First-principles data

Task: estimate the harmonic transition-state theory on r²SCAN+rVV10//rev-vdW-DF2 result for the reaction CH3CH2I* → CH2CH2I* + H* on Mo(110) precovered with 5.3 Br per nm² (1.12 nm² cell) (remark: the same calculation in rev-vdW-DF2 missed its lab check on clean surfaces' barriers; the layer rearranges into a higher form than its reference, and a lower one may exist; any barrier to entering the layer is left out; the saddle is mainly another motion than the bond's breaking; further bonds break past the saddle).
Answer: log10(s$_r$) at 300 °C, with s$_r$ the reactive sticking coefficient without blocking by the layer 0.0

Q: What does HSE06 give for a nitrogen-for-oxygen substitution paired with a calcium-for-hafnium substitution in baddeleyite-type HfO$_2$ (charge -2, spin 1/2, on the O site with 4 Hf at a mean 2.20 Å, about C1 symmetry, nucleus: Hf with 6 O at 2.04 to 2.30 Å and 1 N at 2.14 Å, 2.14 Å from the atom with the most spin) (remark: the isotropic part lacks core polarization)?
A: The ¹⁷⁷Hf principal hyperfine coupling constant (smallest in magnitude) is -17.3 MHz, the principal component of A(¹⁷⁷Hf) with the second-largest magnitude is -19.3 MHz and the ¹⁷⁷Hf A-tensor eigenvalue of largest magnitude is -21.3 MHz.

Task: estimate the HSE06 result for Be on B's site next to C on N's site in h-BN [P63/mmc] (at the measured lattice, charge 0, spin 1, about C2v symmetry, nucleus: B with 3 N at 1.44 to 1.45 Å, 3.74 Å from the atom with the most spin, mean of 2 alike) (remark: the ground state is unsure).
Answer: boron-11 quadrupole coupling constant (QCC) 3.70 MHz, EFG asymmetry parameter η 0.07, ∫(ρ↑ − ρ↓) dV over the atom's Voronoi cell 0.008 electrons, site-projected net spin of s character (PAW sphere) 0.002 electrons and local p-channel spin population (PAW-sphere projection) 0.005 electrons

Task: estimate the transition-state theory on r²SCAN+rVV10 result for one Cl2 molecule in amorphous TiSi2O6 (at one cell's bottleneck, in a ring of 7 Si and 7 O atoms, centred 1.69 Å from the nearest atom of the undisturbed glass, closest contact Cl to O 2.75 Å) (remark: not checked against measurements; a learned potential made the glass; for the intact gas, which may also react with the glass; uncertain by an order of magnitude or more; a real film may be far more permeable).
Answer: log10 P at 200 °C for that cell (dilute-gas permeability P in mol/(m·s·Pa)) -34.6, log10 P at 400 °C for that cell (dilute-gas permeability P in mol/(m·s·Pa)) -29.2 and log10 P at 900 °C for that cell (dilute-gas permeability P in mol/(m·s·Pa)) -23.6